DFT results

[r²SCAN] Cl substituting Ni at the Σ3 (111)[1-10] symmetric tilt GB in Fm3̄m fluorite NiSi2, one impurity atom per 0.88 nm² (remark: not checked against measurements; the solute relaxes over 1 Å off that site): impurity segregation energy at the most favourable site with respect to a substitutional lattice site in bulk NiSi2 (negative = exothermic) = -2.88 eV